Relaxed structures from a DFT study of these cases:
- bis(ethylcyclopentadienyl)ruthenium adsorbed on a full inhibitor layer of butanethiol (bound by BuSH → C4H9S* + ½ H2; 5.0 per nm²) on Mo(110), with half a layer of O in threefold hollows (2×1)
- the reaction Ru(EtCp)2 → C14H17Ru* + H* (by C-H scission, on the surface's metal atoms; Ru(EtCp)2 = bis(ethylcyclopentadienyl)ruthenium) at a full inhibitor layer of butanethiol (bound by BuSH → C4H9S* + ½ H2; 5.0 per nm²) on Mo(110), with half a layer of O in threefold hollows (2×1)
- the reaction [C4H9S]* + Ru(EtCp)2 → EtCp* + [C4H9S]Ru(EtCp) (Ru(EtCp)2 = bis(ethylcyclopentadienyl)ruthenium) at a full inhibitor layer of butanethiol (bound by BuSH → C4H9S* + ½ H2; 5.0 per nm²) on Mo(110), with half a layer of O in threefold hollows (2×1)
- bis(ethylcyclopentadienyl)ruthenium adsorbed on a full inhibitor layer of butanethiol (bound by BuSH → C4H9S* + ½ H2; 5.0 per nm²), less one molecule per cell, on Mo(110), with half a layer of O in threefold hollows (2×1)
- the reaction Ru(EtCp)2 → C14H17Ru* + H* (by C-H scission, on the surface's metal atoms; Ru(EtCp)2 = bis(ethylcyclopentadienyl)ruthenium) at a full inhibitor layer of butanethiol (bound by BuSH → C4H9S* + ½ H2; 5.0 per nm²), less one molecule per cell, on Mo(110), with half a layer of O in threefold hollows (2×1)
- the reaction [C4H9S]* + Ru(EtCp)2 → EtCp* + [C4H9S]Ru(EtCp) (Ru(EtCp)2 = bis(ethylcyclopentadienyl)ruthenium) at a full inhibitor layer of butanethiol (bound by BuSH → C4H9S* + ½ H2; 5.0 per nm²), less one molecule per cell, on Mo(110), with half a layer of O in threefold hollows (2×1)

They can include metastable forms and reference structures, such as a clean host or a free molecule. Learned potentials proposed many of the starting structures, and made any amorphous part.

A slab (C32H72Mo104O13S8), relaxed in r2SCAN+rVV10 with the first 52 atoms held:
229
Lattice="13.7045 0 0 -5.4097 13.2607 0 0 0 27.5" pbc="T T F"
Mo 2.164 0.51 6
Mo 9.016 0.51 6
Mo -0.361 1.53 6
Mo 6.492 1.53 6
Mo 3.967 2.55 6
Mo 10.819 2.55 6
Mo 1.443 3.57 6
Mo 8.295 3.57 6
Mo -1.082 4.59 6
Mo 5.77 4.59 6
Mo 3.246 5.61 6
Mo 10.098 5.61 6
Mo 0.721 6.63 6
Mo 7.573 6.63 6
Mo -1.803 7.65 6
Mo 5.049 7.65 6
Mo 2.525 8.671 6
Mo 9.377 8.671 6
Mo 0 9.691 6
Mo 6.852 9.691 6
Mo -2.525 10.711 6
Mo 4.328 10.711 6
Mo 1.803 11.731 6
Mo 8.655 11.731 6
Mo -0.721 12.751 6
Mo 6.131 12.751 6
Mo 0 0 8.223
Mo 6.852 0 8.223
Mo 4.328 1.02 8.223
Mo 11.18 1.02 8.223
Mo 1.803 2.04 8.223
Mo 8.655 2.04 8.223
Mo -0.721 3.06 8.223
Mo 6.131 3.06 8.223
Mo 3.606 4.08 8.223
Mo 10.459 4.08 8.223
Mo 1.082 5.1 8.223
Mo 7.934 5.1 8.223
Mo -1.443 6.12 8.223
Mo 5.41 6.12 8.223
Mo 2.885 7.14 8.223
Mo 9.737 7.14 8.223
Mo 0.361 8.161 8.223
Mo 7.213 8.161 8.223
Mo -2.164 9.181 8.223
Mo 4.688 9.181 8.223
Mo 2.164 10.201 8.223
Mo 9.016 10.201 8.223
Mo -0.361 11.221 8.223
Mo 6.492 11.221 8.223
Mo -2.885 12.241 8.223
Mo 3.967 12.241 8.223
Mo 2.196 0.503 10.414
Mo -0.351 1.534 10.416
Mo 3.983 2.56 10.447
Mo 1.468 3.55 10.433
Mo 8.327 3.569 10.428
Mo 5.779 4.585 10.417
Mo 3.275 5.618 10.426
Mo 0.723 6.625 10.421
Mo 5.074 7.651 10.442
Mo 6.871 9.689 10.439
Mo 4.347 10.707 10.437
Mo 1.823 11.733 10.41
Mo 8.681 11.725 10.426
Mo -0.713 12.741 10.434
Mo 9.038 0.515 10.468
Mo 6.512 1.529 10.473
Mo 10.827 2.555 10.465
Mo -1.062 4.592 10.49
Mo 10.142 5.626 10.489
Mo 7.58 6.618 10.471
Mo -1.81 7.643 10.46
Mo 2.557 8.675 10.476
Mo 9.383 8.672 10.466
Mo 0.005 9.693 10.475
Mo -2.531 10.715 10.478
Mo 6.157 12.755 10.496
Mo 0.193 0.024 12.637
Mo 6.847 0.01 12.642
Mo 1.805 2.055 12.605
Mo 3.714 4.065 12.638
Mo 7.899 5.113 12.63
Mo 1.265 5.157 12.648
Mo 2.89 7.17 12.643
Mo 0.375 8.236 12.599
Mo -0.19 11.255 12.638
Mo 6.505 11.277 12.64
Mo 4.337 1.012 12.71
Mo 11.32 1.059 12.705
Mo 8.739 2.056 12.707
Mo 6.263 3.089 12.661
Mo -0.704 3.151 12.679
Mo 5.383 6.116 12.71
Mo 9.809 7.11 12.656
Mo 7.232 8.206 12.748
Mo -2.163 9.191 12.733
Mo 4.864 9.212 12.694
Mo 2.26 10.262 12.672
Mo -2.81 12.235 12.693
Mo 3.953 12.278 12.686
Mo 10.442 4.081 12.765
Mo 8.97 10.17 12.762
Mo -1.254 6.178 12.866
O 8.391 0.382 13.848
O 6.019 1.457 13.807
O 3.331 2.423 13.817
O 0.986 3.485 13.769
O 7.018 6.501 13.825
O 1.949 8.585 13.76
O -0.484 9.647 13.807
O 8.093 11.69 13.826
O 5.576 12.659 13.804
O -1.632 4.472 13.904
O 9.411 5.499 13.857
O 4.455 7.551 13.853
O -3.111 10.637 13.862
S 12.991 1.313 14.528
S -2.444 7.511 14.495
S 5.121 4.511 14.586
S 3.83 10.513 14.56
S -1.412 12.787 14.616
S 9.923 2.662 14.719
S 0.543 6.255 14.714
S 8.31 8.921 14.811
H 2.21 0.905 15.442
H 6.631 10.598 15.375
H 8.285 4.241 15.5
H 3.181 5.409 15.65
H 3.207 3.629 15.718
H 2.265 9.151 15.785
C 2.827 0.135 15.911
H 11.306 0.29 15.919
C 8.686 3.314 15.918
H 0.749 4.155 15.858
C 3.793 4.534 15.885
C 7.359 10.013 15.936
H 7.883 2.576 15.987
H -0.871 4.8 16.026
C 12.361 0.515 16.069
C 0.186 5.065 16.076
C 2.992 9.902 16.091
H 7.504 12.836 16.141
C -2.849 7.095 16.243
H -3.018 9.87 16.208
H 1.62 11.553 16.214
H -3.219 12.546 16.179
H 9.767 7.05 16.304
H 8.106 10.707 16.334
H -2.434 6.095 16.382
H 5.904 8.599 16.636
H 4.324 1.426 16.737
H 3.784 9.422 16.67
C 2.365 11.058 16.848
H 5.971 5.994 16.943
H -1.188 8.285 16.905
C 3.6 0.684 17.095
H 12.05 2.365 17.103
H 10.269 4.164 17.088
C 6.673 9.257 17.057
H 3.127 11.812 17.078
C 12.608 1.434 17.248
C -2.235 8.119 17.185
C -2.963 9.456 17.222
H -0.038 1.711 17.289
C 9.365 3.565 17.253
C 4.366 4.609 17.284
H 4.443 6.753 17.326
C 0.58 5.686 17.404
H 1.652 5.915 17.406
H 5.039 3.76 17.455
H 0.068 6.643 17.541
H 9.708 9.288 17.546
H 5.364 10.904 17.49
C 5.092 5.909 17.593
H 7.386 8.607 17.579
H -1.232 13.14 17.557
H 2.22 2.212 17.697
H 9.698 2.615 17.689
H 8.12 5.233 17.771
H -1.292 10.719 17.763
H 0.878 9.905 17.888
H 3.53 4.482 17.987
C 6.06 10.257 18.036
C 2.677 1.316 18.132
C 1.712 10.57 18.139
C 8.45 4.293 18.228
H -2.224 7.682 18.193
C -2.277 10.447 18.151
H -2.857 11.367 18.255
H 1.851 0.629 18.353
H 7.545 3.696 18.386
H 0.742 3.799 18.425
H 6.853 10.918 18.401
H 11.154 0.454 18.498
H 0.549 12.373 18.451
C 12.2 0.778 18.564
H -0.828 4.555 18.566
C 0.248 4.766 18.573
H 2.428 9.964 18.704
H 7.381 13.126 18.705
H 4.592 8.906 18.899
C 1.225 11.722 19.009
C 5.493 5.995 19.059
H 4.253 2.326 19.231
C 5.357 9.616 19.223
H -2.137 10.029 19.152
H 6.152 6.842 19.25
H 2.065 12.336 19.344
C 3.402 1.669 19.424
H 6.016 5.089 19.373
H 10.033 5.175 19.416
C 9.13 4.576 19.561
H 11.787 2.606 19.654
H 4.614 6.105 19.7
C 12.386 1.699 19.762
H 6.065 9.067 19.848
H 3.785 0.768 19.91
H -0.273 2.005 19.859
C 0.653 5.354 19.917
H 4.873 10.367 19.851
H 0.695 11.365 19.894
H 1.732 5.527 19.957
H 2.741 2.177 20.13
H 9.426 3.648 20.056
H 0.16 6.313 20.089
H 8.473 5.122 20.24
H 12.092 1.21 20.692
H 0.391 4.688 20.742

A slab (C35H72Mo104O13S7), relaxed in r2SCAN+rVV10 with the first 52 atoms held:
231
Lattice="13.7045 0 0 -5.4097 13.2607 0 0 0 32.5" pbc="T T F"
Mo 2.164 0.51 6
Mo 9.016 0.51 6
Mo -0.361 1.53 6
Mo 6.492 1.53 6
Mo 3.967 2.55 6
Mo 10.819 2.55 6
Mo 1.443 3.57 6
Mo 8.295 3.57 6
Mo -1.082 4.59 6
Mo 5.77 4.59 6
Mo 3.246 5.61 6
Mo 10.098 5.61 6
Mo 0.721 6.63 6
Mo 7.573 6.63 6
Mo -1.803 7.65 6
Mo 5.049 7.65 6
Mo 2.525 8.671 6
Mo 9.377 8.671 6
Mo 0 9.691 6
Mo 6.852 9.691 6
Mo -2.525 10.711 6
Mo 4.328 10.711 6
Mo 1.803 11.731 6
Mo 8.655 11.731 6
Mo -0.721 12.751 6
Mo 6.131 12.751 6
Mo 0 0 8.223
Mo 6.852 0 8.223
Mo 4.328 1.02 8.223
Mo 11.18 1.02 8.223
Mo 1.803 2.04 8.223
Mo 8.655 2.04 8.223
Mo -0.721 3.06 8.223
Mo 6.131 3.06 8.223
Mo 3.606 4.08 8.223
Mo 10.459 4.08 8.223
Mo 1.082 5.1 8.223
Mo 7.934 5.1 8.223
Mo -1.443 6.12 8.223
Mo 5.41 6.12 8.223
Mo 2.885 7.14 8.223
Mo 9.737 7.14 8.223
Mo 0.361 8.161 8.223
Mo 7.213 8.161 8.223
Mo -2.164 9.181 8.223
Mo 4.688 9.181 8.223
Mo 2.164 10.201 8.223
Mo 9.016 10.201 8.223
Mo -0.361 11.221 8.223
Mo 6.492 11.221 8.223
Mo -2.885 12.241 8.223
Mo 3.967 12.241 8.223
Mo 2.187 0.491 10.41
Mo -0.355 1.532 10.428
Mo 1.469 3.54 10.434
Mo 8.325 3.565 10.418
Mo 5.776 4.588 10.41
Mo 3.275 5.617 10.424
Mo 0.73 6.61 10.416
Mo -1.811 7.637 10.446
Mo 5.079 7.657 10.439
Mo 6.878 9.694 10.446
Mo 4.349 10.714 10.43
Mo 1.801 11.729 10.427
Mo 8.686 11.73 10.434
Mo -0.706 12.737 10.432
Mo 9.034 0.51 10.489
Mo 6.506 1.53 10.457
Mo 3.976 2.544 10.459
Mo 10.83 2.549 10.471
Mo -1.063 4.586 10.494
Mo 10.138 5.625 10.485
Mo 7.581 6.62 10.474
Mo 2.567 8.68 10.475
Mo 9.378 8.671 10.461
Mo 0.008 9.671 10.452
Mo -2.512 10.71 10.491
Mo 6.165 12.756 10.502
Mo 1.797 2.057 12.618
Mo 6.265 3.123 12.616
Mo 7.891 5.124 12.629
Mo 1.28 5.153 12.644
Mo 2.896 7.176 12.642
Mo 0.36 8.232 12.569
Mo 6.504 11.295 12.649
Mo 3.965 12.287 12.645
Mo 0.183 0.037 12.652
Mo 4.315 1.033 12.652
Mo 8.711 2.054 12.671
Mo -0.699 3.156 12.677
Mo 3.702 4.101 12.662
Mo 10.437 4.085 12.746
Mo 5.386 6.135 12.708
Mo 9.836 7.12 12.657
Mo -2.165 9.186 12.7
Mo 4.861 9.237 12.701
Mo 2.282 10.253 12.676
Mo -0.217 11.288 12.713
Mo -2.773 12.271 12.669
Mo 1.411 13.225 12.675
Mo 11.323 1.096 12.779
Mo 7.25 8.23 12.76
Mo 8.983 10.196 12.769
Mo -1.277 6.176 12.855
O 1.924 8.578 13.744
O 8.398 0.378 13.819
O 5.981 1.497 13.756
O 3.352 2.426 13.805
O 0.985 3.487 13.78
O 9.405 5.492 13.841
O 7.029 6.525 13.822
O -0.518 9.58 13.787
O -3.04 10.691 13.824
O 8.094 11.695 13.841
O 5.552 12.634 13.822
O -1.643 4.472 13.894
O 4.462 7.566 13.853
S 13.027 1.295 14.582
S 5.105 4.548 14.591
S -2.451 7.47 14.574
S 3.846 10.425 14.642
S 10.023 2.564 14.65
S 0.538 6.26 14.685
S 8.365 8.942 14.817
C 0.185 12.214 14.899
H 4.229 0.749 14.987
H 1.112 12.789 14.989
C -1.101 12.927 15.021
H 7.686 2.708 15.328
H 6.579 10.467 15.521
H 3.275 5.616 15.698
H 3.148 3.839 15.774
H 2.409 8.831 15.751
C 0.051 11.069 15.767
H -4.011 12.034 15.771
H 11.374 0.131 15.907
C 8.628 2.627 15.875
H 0.856 4.237 15.931
H -0.831 4.715 15.94
C 3.814 4.69 15.92
H 9.51 6.516 15.914
H 0.798 10.3 15.891
C -1.915 12.209 15.914
C 7.447 10.009 15.997
H 1.961 0.401 16.074
H 8.742 0.506 16.106
C 12.391 0.467 16.111
C 0.186 5.089 16.061
C 10.556 6.74 16.125
H 4.108 8.6 16.143
C 3.32 9.349 16.051
H 8.155 10.806 16.234
H 7.614 12.851 16.247
H 11.094 5.8 16.268
C -1.203 11.064 16.343
C -3.279 12.614 16.349
H 8.786 3.554 16.431
C 8.642 1.384 16.75
H 6.502 1.273 16.921
H 6.21 5.846 16.851
H -1.591 10.289 16.989
H 11.857 2.313 17.06
H 10.181 8.623 17.059
H 6.173 8.653 17.082
H 2.502 11.037 17.111
C 12.469 1.429 17.282
C 4.433 4.717 17.303
H 4.818 6.82 17.255
C -2.991 7.693 17.29
C 7.058 9.269 17.265
C 3.131 10.164 17.317
H 9.519 1.41 17.405
H -0.208 1.792 17.405
C 0.403 5.804 17.381
H 1.436 6.168 17.444
H -0.233 6.695 17.427
H -1.938 7.964 17.426
H 4.968 3.779 17.489
C 5.355 5.906 17.536
C 7.371 1.262 17.591
H 7.855 8.581 17.569
H 4.091 10.553 17.669
C -3.514 12.406 17.843
H 3.607 4.75 18.028
H 1.524 8.93 18.033
H 6.112 11.047 18.017
H 7.368 0.282 18.081
H -3.427 11.352 18.115
H -4.513 12.741 18.128
H 7.207 3.346 18.171
H 11.005 0.336 18.427
H 9.14 6.744 18.41
C 2.474 9.325 18.411
C 6.794 10.273 18.386
H -2.787 12.964 18.437
H 0.762 4.032 18.548
H -0.919 4.515 18.479
C 11.99 0.79 18.584
C 7.242 2.36 18.638
C 0.1 4.906 18.575
C 10.167 7.09 18.58
H 3.1 8.45 18.626
H 7.733 10.792 18.613
H 10.749 6.198 18.84
H 7.245 13.224 18.854
C 5.833 6.009 18.977
H 6.535 6.834 19.104
H 6.333 2.243 19.232
H 8.095 2.348 19.322
H 6.335 5.092 19.295
H 11.23 2.604 19.494
H 9.582 8.963 19.501
H 5.3 9.118 19.454
H 1.564 10.967 19.486
C 11.923 1.791 19.729
H 4.995 6.177 19.659
C 10.192 8.085 19.733
C 6.233 9.65 19.655
C 2.23 10.123 19.684
H -0.802 2.238 19.915
C 0.253 5.638 19.901
H -2.495 8.435 19.926
H 1.272 6.014 20.025
H -0.421 6.497 19.95
H 6.935 8.931 20.084
H 3.165 10.524 20.082
H 6.031 10.409 20.414
H 1.77 9.51 20.462
H 11.585 1.322 20.655
H 0.03 4.989 20.75
H 9.808 7.645 20.655

A molecule (C11H18RuS), relaxed in r2SCAN+rVV10:
31
C11H18RuS
C -0.802 2.304 1.843
C -0.28 2.336 0.414
C -1.39 2.156 -0.612
C -0.911 2.19 -2.053
S 0.153 0.773 -2.514
H -1.514 3.114 2.023
H -1.321 1.365 2.05
H 0.006 2.404 2.57
H 0.466 1.55 0.265
H 0.231 3.287 0.226
H -1.906 1.206 -0.436
H -2.137 2.95 -0.484
H -0.332 3.095 -2.254
H -1.752 2.17 -2.749
Ru 0.257 -1.216 -1.658
C 0.986 -2.902 -0.496
C 0.408 -1.885 0.339
C 1.066 -1.172 1.474
C 2.506 -0.757 1.197
C -0.971 -1.738 -0.068
C -1.214 -2.641 -1.163
C -0.002 -3.363 -1.408
H 2.016 -3.226 -0.47
H 0.468 -0.292 1.724
H 1.034 -1.824 2.356
H 2.552 -0.106 0.321
H 3.143 -1.622 1.005
H 2.925 -0.221 2.05
H -1.693 -1.082 0.394
H -2.144 -2.766 -1.696
H 0.15 -4.09 -2.191

A slab (C46H90Mo104O13RuS8), relaxed in r2SCAN+rVV10 with the first 52 atoms held:
262
Lattice="13.7045 0 0 -5.4097 13.2607 0 0 0 32.5" pbc="T T F"
Mo 2.164 0.51 6
Mo 9.016 0.51 6
Mo -0.361 1.53 6
Mo 6.492 1.53 6
Mo 3.967 2.55 6
Mo 10.819 2.55 6
Mo 1.443 3.57 6
Mo 8.295 3.57 6
Mo -1.082 4.59 6
Mo 5.77 4.59 6
Mo 3.246 5.61 6
Mo 10.098 5.61 6
Mo 0.721 6.63 6
Mo 7.573 6.63 6
Mo -1.803 7.65 6
Mo 5.049 7.65 6
Mo 2.525 8.671 6
Mo 9.377 8.671 6
Mo 0 9.691 6
Mo 6.852 9.691 6
Mo -2.525 10.711 6
Mo 4.328 10.711 6
Mo 1.803 11.731 6
Mo 8.655 11.731 6
Mo -0.721 12.751 6
Mo 6.131 12.751 6
Mo 0 0 8.223
Mo 6.852 0 8.223
Mo 4.328 1.02 8.223
Mo 11.18 1.02 8.223
Mo 1.803 2.04 8.223
Mo 8.655 2.04 8.223
Mo -0.721 3.06 8.223
Mo 6.131 3.06 8.223
Mo 3.606 4.08 8.223
Mo 10.459 4.08 8.223
Mo 1.082 5.1 8.223
Mo 7.934 5.1 8.223
Mo -1.443 6.12 8.223
Mo 5.41 6.12 8.223
Mo 2.885 7.14 8.223
Mo 9.737 7.14 8.223
Mo 0.361 8.161 8.223
Mo 7.213 8.161 8.223
Mo -2.164 9.181 8.223
Mo 4.688 9.181 8.223
Mo 2.164 10.201 8.223
Mo 9.016 10.201 8.223
Mo -0.361 11.221 8.223
Mo 6.492 11.221 8.223
Mo -2.885 12.241 8.223
Mo 3.967 12.241 8.223
Mo 2.192 0.507 10.418
Mo -0.349 1.533 10.42
Mo 1.467 3.549 10.439
Mo 8.328 3.564 10.431
Mo 5.779 4.58 10.411
Mo 3.271 5.615 10.423
Mo 0.726 6.622 10.421
Mo 5.076 7.652 10.435
Mo 6.869 9.692 10.439
Mo 4.346 10.707 10.43
Mo 1.815 11.725 10.411
Mo 8.681 11.728 10.429
Mo -0.71 12.746 10.433
Mo 9.038 0.506 10.479
Mo 6.512 1.524 10.472
Mo 3.983 2.558 10.455
Mo 10.826 2.554 10.469
Mo -1.063 4.59 10.49
Mo 10.143 5.63 10.491
Mo 7.584 6.621 10.468
Mo -1.811 7.643 10.461
Mo 2.56 8.675 10.479
Mo 9.391 8.678 10.463
Mo 0.007 9.694 10.475
Mo -2.527 10.725 10.467
Mo 6.164 12.759 10.495
Mo 0.183 0.017 12.649
Mo 6.842 0.008 12.645
Mo 1.798 2.051 12.621
Mo 3.707 4.064 12.637
Mo 7.9 5.116 12.618
Mo 2.901 7.166 12.638
Mo 0.39 8.234 12.589
Mo -0.194 11.257 12.649
Mo 3.949 12.298 12.643
Mo 4.328 1.022 12.719
Mo 11.324 1.059 12.707
Mo 8.732 2.062 12.726
Mo -0.709 3.149 12.681
Mo 6.268 3.087 12.66
Mo 1.265 5.154 12.654
Mo 5.382 6.116 12.685
Mo 9.792 7.125 12.659
Mo 7.243 8.202 12.725
Mo -2.155 9.187 12.738
Mo 4.853 9.248 12.692
Mo 2.28 10.263 12.708
Mo 6.491 11.275 12.653
Mo -2.793 12.226 12.677
Mo 10.439 4.073 12.772
Mo 8.974 10.2 12.753
Mo -1.242 6.179 12.869
O 8.399 0.361 13.839
O 6.014 1.451 13.808
O 3.324 2.432 13.834
O 0.976 3.484 13.781
O 9.406 5.502 13.845
O 7.005 6.514 13.802
O 4.484 7.563 13.83
O 1.952 8.561 13.759
O -0.466 9.636 13.806
O 5.543 12.652 13.804
O -1.632 4.47 13.903
O -3.106 10.646 13.865
O 8.075 11.681 13.852
S 12.98 1.3 14.54
S 5.155 4.488 14.532
S -2.413 7.543 14.459
S -1.393 12.759 14.621
S 0.537 6.255 14.718
S 3.824 10.423 14.662
S 9.896 2.688 14.752
S 8.387 8.883 14.754
H 7.975 4.02 15.333
H 3.015 4.163 15.612
H 6.791 10.528 15.573
H -3.612 12.577 15.578
H 2.516 0.933 15.808
H 2.253 9.007 15.843
H 11.295 0.285 15.938
C 8.71 3.473 15.923
H 0.517 4.14 15.876
H 3.903 8.393 15.895
C -2.71 13.116 15.881
C 4.004 4.444 15.98
C 3.288 9.288 16.026
C 7.21 9.602 15.972
C 12.356 0.489 16.079
H -1.013 4.98 16.056
C 0.07 5.114 16.089
H 8.14 6.653 16.133
H 6.402 8.873 16.087
H 7.484 12.799 16.142
H 10.076 5.061 16.254
H 3.976 5.475 16.349
C -2.463 7.681 16.286
H -1.782 9.716 16.273
H 8.198 2.655 16.438
H 6.826 5.545 16.405
H -0.502 8.54 16.429
H 10.199 7.886 16.535
H 4.59 2.473 16.585
H -2.183 6.699 16.675
C -1.52 8.771 16.759
C 9.459 4.398 16.868
C 7.595 6.125 16.918
C 4.509 3.473 17.027
H 12.129 2.363 17.095
H 8.699 10.617 17.145
C 12.631 1.402 17.259
H 0 1.619 17.317
H 5.521 3.756 17.341
C 7.948 9.828 17.284
H -2.118 11.607 17.274
C -2.254 12.692 17.264
C 0.547 5.706 17.405
H 1.643 5.741 17.42
C 3.475 9.92 17.391
H 4.431 10.448 17.446
H 10.14 3.811 17.497
H 0.213 6.746 17.493
H 7.085 6.867 17.536
H 8.504 8.921 17.55
H -1.274 13.131 17.485
H 2.695 10.67 17.563
C 8.531 5.248 17.739
H 2.606 3.046 17.925
H -4.245 12.697 18.078
C 3.58 3.444 18.237
H 6.424 11.065 18.171
H 2.53 8.23 18.345
H 4.277 8.166 18.348
C -1.571 8.902 18.281
C -3.254 13.082 18.348
H 2.058 0.912 18.379
H 7.957 4.609 18.423
H 9.157 5.881 18.38
C 7.009 10.177 18.433
H -0.371 10.711 18.37
H 11.083 0.587 18.512
H 0.358 3.872 18.515
C 3.427 8.848 18.479
C 12.159 0.786 18.573
H 3.392 4.471 18.572
H -1.057 4.899 18.588
C 0.042 4.916 18.606
H 0.54 9.225 18.61
H -2.53 9.346 18.574
H 6.288 9.362 18.56
H -1.553 7.901 18.732
H 7.232 13.074 18.708
C -0.409 9.721 18.828
H 5.637 5.524 18.871
H 4.412 1.619 19.055
C 4.152 2.627 19.387
H 11.979 2.647 19.674
H 7.454 7.34 19.691
C 7.747 10.414 19.742
H 8.421 11.269 19.666
H -2.818 11.467 19.729
C -2.853 12.559 19.721
C 12.459 1.671 19.776
H 5.057 3.098 19.779
C 5.634 6.04 19.819
H -0.17 1.842 19.874
C 0.53 5.493 19.928
C 3.45 9.429 19.885
H -0.481 9.852 19.91
H 9.747 4.317 19.988
H 1.623 5.491 19.971
H 0.205 6.531 20.049
H 8.354 9.546 20.016
H 4.342 10.043 20.039
H -1.862 12.921 20.004
H 2.577 10.064 20.06
H 3.441 2.534 20.212
C 6.596 7.005 20.253
H 7.6 2.825 20.413
H -2.464 6.211 20.539
H -3.557 12.876 20.493
H 3.457 8.64 20.638
H 7.053 10.606 20.564
H 12.106 1.216 20.703
H 9.555 6.736 20.711
H 0.157 4.922 20.781
H 3.823 5.216 20.843
C 4.666 5.89 20.86
C 9.859 4.617 21.033
C 10.321 6.067 21.11
C 7.588 3.374 21.344
H 10.641 3.97 21.451
Ru 6.619 5.307 21.615
C 6.221 7.441 21.561
C 8.58 4.323 21.754
C 5.023 6.754 21.947
H 10.522 6.369 22.14
H 6.751 8.163 22.166
H 5.715 2.648 22.343
C 6.594 3.275 22.368
H 2.604 5.596 22.862
C 8.181 4.815 23.041
H 3.623 7.856 23.097
C 4.254 6.965 23.214
C 6.964 4.167 23.422
H 8.709 5.555 23.624
C 3.381 5.78 23.607
H 3.983 4.873 23.692
H 4.959 7.197 24.017
H 6.418 4.334 24.338
H 2.884 5.96 24.562
